Computed values

At the r²SCAN level, the (100) face of orthorhombic RhMnGe [Pnma, orthorhombic] shows a surface formation energy of 1.45 J/m^2.
According to r²SCAN, Fe5Ge2 [C2/m] has a G of 55 GPa and a Young's modulus of 147 GPa.
As measured, CuGaS2 (I-42d) has an electron mass of 0.13 m_e (phase-shift-difference). According to r²SCAN, chalcopyrite CuGaS2 [I-42d] has a m*_DOS,e of 0.18 m_e, a m*_DOS,h of 0.94 m_e, a minimum CB to CB+1 separation ΔE_min around the CBM of 1.03 eV, a minimum directional electron effective mass of 0.18 m_e, a largest principal value of the conduction-band effective mass tensor of 0.19 m_e and a magnitude of the exchange splitting of the conduction band edge of 0.00 eV.
Experiment gives Gd2Mo3O12 (phase not stated) a density of 4.58 g/cm³ (single crystal). According to r²SCAN+U, Gd2Mo3O12 [P-421m] has a ρ_calc of 4.47 g/cm^3 and a formation energy ΔEcp relative to the most competing phases of 12 meV/atom.
At the r²SCAN level, ZrNb2Al4 [I4/mmm] shows an elongation of the Wulff shape of 1, a degree of flatness of the equilibrium particle shape of 1.08, an area fraction of the dominant facet family in the Wulff shape of 28 %, an average surface energy γ_avg of the Wulff particle of 2.08 J/m^2, a formation energy of a 5 nm nanoparticle of -0.187 eV atom⁻¹ and a sphericity of the equilibrium crystal shape of 0.97.
According to derived from HSE06, and from the study of self-trapping (r²SCAN, with the carrier's self-interaction removed), with any spin-orbit correction, monoclinic BiLuSrBaO6 [Pc, monoclinic] has a calculated energy gap, corrected for any spin-orbit coupling, minus the depth of the self-trapped hole (STH) state measured from the VBM of 2.19 eV.
According to r²SCAN+rVV10, monoclinic BiTl2SbTe4 [P2/m, monoclinic] has a G of 21 GPa and a Young's modulus of 53 GPa.
According to r²SCAN, NbGaSi [Fdd2] has an atomic volume of 15.5 Å³ per atom.